Q: What does hybrid DFT (HSE06) give for MoCrSb4 (Cm, #8) ((001) biaxial strain, ε = +2.4%)?
A: The DOS within ~0.4 eV of EF is 0.318 states/eV per atom and the largest atomic spin magnetic moment is 3.582 μB.

Q: What does DFT (r2SCAN) give for Ge5Si5C4 (R3m)?
A: The DOS within ~0.4 eV of EF is 0.145 states/eV per atom.

Task: estimate the TASK result for VMo2O8 (P-3m1, #164).
Answer: DOS within ~0.4 eV of EF 0.223 states/eV per atom, spin polarisation in the vicinity of the Fermi level 99.96 % and largest atomic spin magnetic moment 1.023 μB

Task: estimate the DFT (r2SCAN) result for MgMnRu4Ga2 (P4/mmm) (P4/mmm order with 67% unlike pairs).
Answer: DOS within ~0.4 eV of EF 0.729 states/eV per atom, spin polarisation in the vicinity of the Fermi level 25.99 % and largest atomic spin magnetic moment 3.092 μB

Task: estimate the AM05 result for HfSe (Cmcm, #63).
Answer: DOS within ~0.4 eV of EF 0.331 states/eV per atom

Task: estimate the DFT (r2SCAN) result for CrRhPd6 (P4/mmm, #123) ((110) biaxial strain, ε = -1%) (remark: doubtful).
Answer: DOS within ~0.4 eV of EF 1.334 states/eV per atom, largest atomic spin magnetic moment 3.422 μB, energy relative to the unstrained structure 1.668 meV atom⁻¹ and average in-plane stress (tensile positive) -1.796 GPa

Q: What does rVV10 give for ordered Ni3Al0.5Ga0.5Si2 (P6/mmm, #191)?
A: The DOS within ~0.4 eV of EF is 0.382 states/eV per atom.

Q: What does DFT-PBEsol give for Hf3Nb4N7 (C2/m)?
A: The DOS within ~0.4 eV of EF is 0.287 states/eV per atom, the G_Hill is 148.8 GPa, the aggregate Young's modulus Y (VRH) is 381.3 GPa, the Poisson's ratio (Voigt–Reuss–Hill average) is 0.281, the aggregate compressional wave velocity VP is 6.708 km/s and the isotropic aggregate VS is 3.700 km/s.

Q: What does DFT-PBEsol give for Pt7GeSi6 (P4/mmm, #123) (lattice fixed to that of Co7GeSi6)?
A: The DOS within ~0.4 eV of EF is 0.247 states/eV per atom.

Q: What does HISS give for Ru6Al4CuNi (P3m1) (on the lattice of Ru6Co4CuNi)?
A: The DOS within ~0.4 eV of EF is 0.425 states/eV per atom.

Task: estimate the DFT (r2SCAN) result for ordered Hf0.75Ti0.25TaSi (Amm2, #38) ((001) biaxial strain, ε = -1%).
Answer: DOS within ~0.4 eV of EF 0.499 states/eV per atom, energy relative to the unstrained structure 3.996 meV atom⁻¹ and average in-plane stress (tensile positive) -3.942 GPa

Q: What does MS-B86bl give for TaTiIr10 (Pmmm, #47) (under biaxial strain of +2% in the (001) plane, other dimensions fixed)?
A: The DOS within ~0.4 eV of EF is 0.796 states/eV per atom.